First-principles data

We ran DFT (r2SCAN) on cubic CaAlF<sub>6</sub> (Fm-3m) and found that its μ_0M_s is 0.089 T and its spin polarization ratio at the Fermi level is -100 %.